Q: What does HSE06-D3(BJ)//r²SCAN+rVV10 give for a full inhibitor layer of trimethoxy(propyl)silane (bound by Si(nPr)(OMe)3 + H* → SiC5H13O2* + CH4O) on amorphous WO3 with 4.1 OH per nm² (a model of tungsten's native oxide) (1.46 nm² cell, 2.0 molecules per nm²) (remark: r2SCAN+rVV10 missed its lab check on layers' densities and losses; one patch of a glass that a learned potential made)?
A: The layer-averaged reaction energy per molecule is -0.81 eV and the adsorption reaction energy of the weakest-bound molecule in the layer (negative = exothermic) is -0.68 eV.

Q: What does rev-vdW-DF2 give for Br substituting for one Mo atom 0.7 Å beneath the stepped Mo(321) surface (relaxed Br position: off-site) (remark: this method missed its lab check on pure metals)?
A: The substitution energy of Br for Mo (Br referenced to gas-phase HBr minus ½ H2, Mo to solid Mo) is -1.09 eV and the segregation energy relative to the equivalent site 4.0 Å below the surface (negative if this site is favored) is -4.56 eV.

Q: What does r²SCAN+rVV10 give for RuO4 adsorbed on hydroxylated (0001) surface of wurtzite ZnO with 5.6 bridging OH groups per nm² (A = 1.08 nm² per cell) (remark: includes a rearrangement of the surface; the polar slab has an unscreened field)?
A: The d(O_ads–Zn_surf), shortest is 2.06 Å, the d(Ru_ads–O_surf), shortest is 2.14 Å, the d(O_ads–H_surf), shortest is 2.05 Å, the largest Ru-O bond stretch on adsorption is 4 % and the net Bader charge of the adsorbed molecule is -0.36 e.

Task: estimate the rev-vdW-DF2 with HSE06 band edges result for a Li interstitial in cubic scandium sesquioxide [Ia-3] (each chemical potential set to the energy per atom of the pure element) (remark: a lower state may be missing; not checked against measurements).
Answer: midgap formation energy -0.62 eV and most stable charge state with the Fermi level at midgap 1 e